## wurtzite AlN, complex formed by Li replacing Al and a H interstitial, charge -1, atom: Al with 4 N at 1.84 to 1.92 Å and 1 Li at 2.57 Å, 2.6 Å from the defect
r²SCAN ΔSCF results
remark: such values missed their lab check, which had only other elements
ΔEB(Al 2p) relative to the perfect crystal: -0.72 eV
initial-state term of ΔEB(Al 2p) (defective minus perfect crystal): -0.71 eV
core-hole screening component of the aluminum 2p XPS chemical shift vs. the defect-free crystal: -0.01 eV